Computed values

crystal; symmetry; case; theory; result
triclinic Au8Ca3Sn3; P-1, #2; V_Ca^0 center (next to 11 Au and 5 Sn), 28-atom host supercell; GGA-PBEsol; density of electronic states g(E) within roughly 0.4 eV on either side of the Fermi level 0.394 states/eV per atom
tetragonal ordered In0.6Al0.4As; I-4m2, #119; Ge_In center (site 2 of 2), 1/9 substitution; r²SCAN+D3(BJ); energy of substitution 1.53 eV